Calculated properties

Formula, Case, Theory, Remark, "Relaxed depth of the Kr that stays below the host's highest atom, negative above it [Å]", Distance from the Kr that stays to the nearest H atom (after relaxing) [Å], Number of slab bonds broken and not re-formed between the remaining atoms after relaxation, "Number of new slab bonds among the atoms that stay, after relaxing"
"Si(100)-(2×1), with one H on each dimer atom", "one impact of a neutral 25 eV Kr atom, incident along the normal, on a line that passes 1.92 Å from Si 1.2 Å below the top and 0.14 Å from Si 2.5 Å below the top, slab at 0 K", r2SCAN molecular dynamics, "not checked against measurements; the slab is thin for this impact; not converged with the k-mesh; a longer run might end differently; one trajectory, not a mean", -3.2, 3.37, 6, 8